First-principles data

We ran LDA on Pb$_6$SSe$_5$ in C2/m (remark: doubtful: it includes the strain energy of another functional's geometry) and found that its heat of formation is -0.54 eV/atom.